rVV10 gives C12H10Cl2CdN2O4 (P-1, triclinic) a formation energy from the elements of -0.48 eV per atom.
DFT-HSE06 predicts that GaAl2C (P63/mmc, hexagonal) has a theoretical band gap of 0.00 eV.
r2SCAN+D3(BJ) gives C5H3I2N (Fmm2, orthorhombic) (2 GPa) a harmonic average of the effective mass of holes over crystal directions of 0.809 m₀.
DFT-PBEsol gives MgMoN2 (R-3m) a Debye temperature from elastic wave velocities of 761.6 K.
DFT (LDA) predicts that C6H2Cl4 (P21/c, monoclinic) has an effective mass of electrons of 2.04 m₀.
optB86b-vdW predicts that TaCr2InB4 (Pmmm, orthorhombic) has a theoretical band gap of 0.00 eV.
r2SCAN+D4 predicts that Al2CuAgO4 (P-6m2, hexagonal) has a volume of 10.4 Å^3/atom.
HLE16 predicts that K2CdSnBr6 (R3, rhombohedral) has a harmonic average of the effective mass of holes over crystal directions of 1.334 m₀.
DFT-PBEsol gives W2MnPtNi2 (P4mm) (remark: not the ground state) a near-Fermi-level density of states (DOS, window half-width ≈ 0.2 eV) of 0.926 states/eV per atom, a spin polarization around the Fermi energy of 18.60 %, a Voigt–Reuss–Hill shear modulus of 96.09 GPa, an isotropic Young's modulus in the Voigt–Reuss–Hill (VRH) scheme of 256.8 GPa, an elastic tensor component C11 of 487.2 GPa and an elastic tensor component C12 of 128.0 GPa.
SOGGA gives Ca2MgAsN (P4/mmm, tetragonal) a volume of 18.8 Å^3/atom.
Experimentally, Zn4P6N12S (I-43m) has a = 8.227 Å (cubic) and a density of 3.86 g/cm³ (cubic, X-ray density from lattice parameter). DFT-HSE06 predicts that Zn4P6N12S (I-43m, cubic) has a unit-cell parameter a of 8.179 Å, a crystal density of 3.930 g/cc and an average nearest-neighbor distance of 1.727 Å.
DFT-r2SCAN predicts that CoBiO3 (Pm-3m, cubic) has a volume of 10.7 Å^3/atom.
DFT-PBEsol predicts that Ta3VMn4Co8 (Pm-3m, cubic) has a volume of 12.4 Å^3/atom.
DFT-r2SCAN gives Ba2Mg4Si3GeO14 (Pm, monoclinic) a harmonic average of the effective mass of holes over crystal directions of 4.290 m₀.
evGW0@r2SCAN predicts that Ca2ZrTiO6 (P4/mmm) has a theoretical smallest direct gap of 4.446 eV.
r2SCAN+rVV10 gives CuPtNi2Al2 (Amm2, orthorhombic) (+1.6% [001] uniaxial strain) a volume of 12.4 Å^3/atom.